DFT results

Formula, Symmetry, Functional, Mean bond length at the Mo site for 15-fold coordination [Å]
MoW2Ni3P3, Amm2, r2SCAN, 2.763